Simulation summary

compound & space group & case & functional & remark & net spin magnetization integrated over the cell [μ_B] & maximum site-projected spin moment [μ_B] \\
\hline
monoclinic Al$_4$InScN$_6$ & Cm, no. 8 & substitutional Cd on the Al site (Cd$_{\mathrm{Al}}$) (site 2 of 2), 1 of 12 replaced & DFT (PBEsol) & - & 1 & 0.246 \\
monoclinic ordered PbZr$_{0.5}$Ti$_{0.5}$O$_3$ & Pm, no. 6 & neutral Ti self-interstitial (Ti$_{\mathrm{i}}$), supercell of 30 atoms & SCAN & doubtful: the moment doesn't fit the electron count, so bands are partly filled on this k-mesh & 1.5 & 0.596 \\
HfO2 & P42/nmc & Y substituting for Hf, 1 in 8 & revPBE & - & 0.997 & 0.080 \\
ScInAlN3 & P3m1 & neutral In vacancy, 24-atom cell & DFT (r2SCAN) & doubtful: the moment doesn't fit the electron count, so bands are partly filled on this k-mesh & 2.317 & 0.198 \\
hafnium diselenide & - & neutral Se monovacancy (V$_{\mathrm{Se}}$) in a sheet, in-plane strain ε$_{xx}$ = ε$_{yy}$ = +1%, 36 atoms per cell & DFT (PBEsol) & doubtful & 0.473 & 0.028 \\
orthorhombic ordered Mg$_{0.5}$Zn$_{0.5}$O & Pmn2$_1$, no. 31 & neutral Mg monovacancy (V$_{\mathrm{Mg}}$), +0.8% biaxial strain in the (001) plane (hexagonal {0001}), 32-atom supercell & DFT (PBEsol) & - & 1.999 & 0.298 \\
orthorhombic MgRbHBr$_2$ & Pmmm, no. 47 & neutral Br monovacancy (V$_{\mathrm{Br}}$), supercell of 30 atoms & RPBE & doubtful: a missing or small moment may come from starting with too little spin, or none & 0.000 & 0.000 \\
indium monosulfide & - & substitutional P on the S site (P$_{\mathrm{S}}$) in a sheet, P doping level: 25% & DFT (PBEsol) & doubtful & 0.361 & 0.067 \\
trigonal ordered In$_{0.25}$Ga$_{0.75}$Se$_{0.75}$S$_{0.25}$ & P3m1, no. 156 & substitutional Hg on the Ga site (Hg$_{\mathrm{Ga}}$) (next to 1 Ga and 3 Se), Hg doping level: 8.33% & PBE+D3(BJ) & doubtful & 0.220 & 0.016 \\
rhombohedral ZnCoO$_3$ & R$\bar{3}$, no. 148 & substitutional Ga on the Zn site (Ga$_{\mathrm{Zn}}$), 1 of 8 replaced & DFT (PBEsol) & - & 7 & 0.650 \\
tetragonal ordered AlP$_{0.8}$As$_{0.2}$ & I$\bar{4}$, no. 82 & neutral antisite Al on the As sublattice (Al$_{\mathrm{As}}$), supercell of 40 atoms & r2SCAN+D3(BJ) & - & 2 & 0.201 \\
SiSe2 & C2/c & P substituting for Se, 1 in 24 & r2SCAN+D3(BJ) & - & 1 & 0.331 \\
zinc-blende ScN & F-43m & Mg substituting for Sc, 12.5% Mg & DFT (PBEsol) & - & 0.999 & 0.127 \\
cubic germanium nitride & I$\bar{4}$3d, no. 220 & substitutional C on the N site (C$_{\mathrm{N}}$), C doping level: 3.12% & DFT (PBEsol) & - & 1 & 0.394 \\
rhombohedral ordered In$_{0.5}$Ga$_{0.5}$S$_{0.5}$Se$_{0.5}$ & R3m, no. 160 & substitutional Pb on the In site (Pb$_{\mathrm{In}}$), 1 of 7 replaced & PBE+D3(BJ) & doubtful & 0.481 & 0.083 \\
orthorhombic WHfO$_5$ & Pmma, no. 51 & neutral O self-interstitial (O$_{\mathrm{i}}$), supercell of 28 atoms & DFT (r2SCAN) & doubtful & 0.167 & 0.076 \\
orthorhombic lanthanum aluminate & Imma, no. 74 & substitutional Ce on the La site (Ce$_{\mathrm{La}}$), Ce doping level: 25% & PBEsol+D3(BJ) & - & 1 & 0.918 \\
cubic NiVSi & F$\bar{4}$3m, no. 216 & neutral Si monovacancy (v$_{\mathrm{Si}}$), supercell of 24 atoms & DFT (PBEsol) & - & 2.371 & 0.703 \\
monoclinic Cd$_3$SSe$_2$ & Cm, no. 8 & substitutional As on the S site (As$_{\mathrm{S}}$) (site 1 of 2), 1 of 6 replaced & DFT (PBEsol) & doubtful & 0.357 & 0.073 \\
cubic indium nitride & - & neutral In monovacancy (V$_{\mathrm{In}}$), supercell of 32 atoms & DFT (PBEsol) & - & 3.075 & 0.422 \\
graphite (carbon) & P6$_3$/mmc, no. 194 & neutral C vacancy (V$_{\mathrm{C}}$) (site 1 of 2), supercell of 36 atoms & rev-vdW-DF2 & doubtful: the moment doesn't fit the electron count, so bands are partly filled on this k-mesh & 0.601 & 0.121 \\
trigonal ordered In$_{0.25}$Al$_{0.75}$N & P3m1, no. 156 & neutral In monovacancy (V$_{\mathrm{In}}$), supercell of 32 atoms & DFT (PBE) & doubtful: the moment doesn't fit the electron count, so bands are partly filled on this k-mesh & 2.067 & 0.369 \\
cubic antiperovskite trisodium oxybromide & - & substitutional S on the Br site (S$_{\mathrm{Br}}$), S doping level: 14.3% & DFT (PBEsol) & - & 1 & 0.220 \\
rhombohedral Ge$_2$SiN$_4$ & R3m, no. 160 & neutral Si monovacancy (V$_{\mathrm{Si}}$) (6-fold site), supercell of 28 atoms & DFT-LDA & doubtful: the moment doesn't fit the electron count, so bands are partly filled on this k-mesh & 2.947 & 0.425 \\
monoclinic NbVO$_4$ & P2$_1$, no. 4 & neutral O monovacancy (v$_{\mathrm{O}}$) (site 3 of 4), supercell of 36 atoms & hybrid DFT (HSE06) & - & 14 & 1.537 \\
Sb$_2$Ge$_3$O$_9$ & - & substitutional Al on the Ge site (Al$_{\mathrm{Ge}}$) in a sheet, 1 of 6 replaced & PBEsol+D3 & - & 1 & 0.157 \\
monoclinic ordered Sn$_{0.2}$Si$_{0.8}$C & Cm, no. 8 & neutral Si monovacancy (V$_{\mathrm{Si}}$) (site 1 of 4), supercell of 30 atoms & DFT (PBEsol) & - & 2.007 & 0.334 \\
tetragonal titanium orthosilicate & I$\bar{4}$, no. 82 & neutral Ti monovacancy (V$_{\mathrm{Ti}}$), supercell of 24 atoms & DFT (PBEsol) & - & 4 & 0.896 \\
rhombohedral ordered LiTa$_{0.5}$Nb$_{0.5}$O$_3$ & R3, no. 146 & substitutional W on the Ta site (W$_{\mathrm{Ta}}$), 1 of 4 replaced & DFT (PBE) & doubtful & 0.333 & 0.149 \\
orthorhombic barium titanate & C222$_1$, no. 20 & neutral O monovacancy (V$_{\mathrm{O}}$) (site 5 of 5), supercell of 30 atoms & DFT (PBE) & doubtful: the moment doesn't fit the electron count, so bands are partly filled on this k-mesh & 1.437 & 0.232 \\
calcite CaCO3 & R-3c & N substituting for O, 1 in 24 & AM05 & - & 1 & 0.761 \\
rhombohedral ZnGaAlO$_4$ & R3m, no. 160 & substitutional N on the O site (N$_{\mathrm{O}}$) (next to 3 Ga), N doping level: 25% & LDA+U & - & 1 & 0.510 \\